1. Zr$_{4}$Al in I4/m, tetragonal: DFT-PBEsol incompressibility 101 GPa
2. BSi$_{2}$Sb in I$\bar{4}$2d, tetragonal: SevenNet-0 (machine-learned potential) incompressibility 79 GPa
3. CsRbKSb in F$\bar{4}$3m, cubic: DFT-PBEsol incompressibility 13 GPa
4. InGa$_{6}$As$_{7}$ in I$\bar{4}$m2, tetragonal: PET-MAD-S 1.6 (machine-learned potential) incompressibility 61 GPa
5. Sr$_{2}$BiI in R$\bar{3}$m, rhombohedral: DFT (r2SCAN) incompressibility 23 GPa
6. Cd$_{3}$Zn$_{3}$S$_{4}$Se$_{2}$ in P3m1, trigonal: Stillinger-Weber (force field) incompressibility 70 GPa
7. SnPbSi$_{6}$ in P$\bar{4}$2m, tetragonal: GFN1-xTB (tight binding) incompressibility 73 GPa
8. Na$_{2}$ThBrCl$_{5}$ in Cm, monoclinic: PET-OMat-S+D3(BJ) (machine-learned potential) incompressibility 12 GPa
9. TaTiMn4 in F-43m: DFT (r2SCAN) (remark: doubtful) incompressibility 186 GPa
10. Zr$_{4}$W in I4/m, tetragonal: PET-OMat-S (machine-learned potential) incompressibility 88 GPa
11. CoRh$_{2}$Ir in I$\bar{4}$m2, tetragonal: SevenNet-l3i5 (machine-learned potential) incompressibility 248 GPa
12. In3Al2N3As2 in R3m: PET-OMat-S (machine-learned potential) incompressibility 83 GPa
13. ordered In$_{0.5}$Al$_{0.5}$Te in I4/mcm, tetragonal: SG4 incompressibility 31 GPa
14. TiPdCuIn in F$\bar{4}$3m, cubic: PET-OMat-S (machine-learned potential) incompressibility 127 GPa
15. Nb$_{2}$Pt in I4/mcm, tetragonal: SevenNet-0 (machine-learned potential) incompressibility 212 GPa
16. SrMgNiGa in R3m, rhombohedral: DFT-PBEsol incompressibility 43 GPa
17. CdB$_{2}$SiO$_{6}$ in R$\bar{3}$, rhombohedral: DFT-PBEsol incompressibility 172 GPa
18. ordered PbGe$_{3.5}$Si$_{0.5}$ in Imm2, orthorhombic: PET-OMAD-S (machine-learned potential) incompressibility 53 GPa
19. BiSbO$_{4}$ in Cm, monoclinic: MACE-MPA-0 (machine-learned potential) incompressibility 91 GPa
20. Ba$_{2}$SiS$_{4}$ in Ama2, orthorhombic: DFT-PBEsol incompressibility 34 GPa
21. CuGaAl in P4/nmm, tetragonal: DFT-PBEsol incompressibility 98 GPa
22. KNaTeBr$_{6}$ in P312, trigonal: DFT (LDA) incompressibility 18 GPa
23. Ba$_{4}$Sn$_{3}$O$_{10}$ in I4/mmm, tetragonal: MACE-MPA-0 (machine-learned potential) incompressibility 116 GPa
24. CrSn$_{4}$ in Im$\bar{3}$m, cubic: DFT-PBEsol incompressibility 60 GPa
25. Sr$_{2}$Bi$_{3}$ in Immm, orthorhombic: DFT-PBEsol incompressibility 38 GPa
26. ScInSe$_{3}$ in P2$_{1}$/m, monoclinic: DFT-PBEsol incompressibility 30 GPa
27. perovskite KTaO$_{3}$, started as P4mm: DFT (LDA) incompressibility 220 GPa; vs measured: bulk modulus 235 GPa (cubic perovskite, adiabatic)
28. CaCdF4 in P4/mmm: PET-OMAD-S (machine-learned potential) incompressibility 98 GPa
29. lonsdaleite (C) in P63/mmc: PET-OMAD-S (machine-learned potential) incompressibility 429 GPa; vs measured: C (diamond, Fd-3m): bulk modulus 440 GPa
30. AgMg$_{2}$BO$_{4}$ in I$\bar{4}$2m, tetragonal: DFT-PBEsol incompressibility 144 GPa
31. Pt3Pd2Cu in P-3m1: DFT-PBEsol incompressibility 242 GPa
32. Li3H2F in Immm: PET-MAD-S 1.6 (machine-learned potential) incompressibility 47 GPa